First-principles data

Calculations on the (10-10) Al2 Cr1 Ru3 surface (P-3m1, No. 164) with r2SCAN meta-GGA yield an E_vac − E_F of 4.49 eV.
With r2SCAN meta-GGA, we obtain for the (310) Fe4 Ir1 surface (I4/m, No. 87) an E_vac − E_F of 4.89 eV.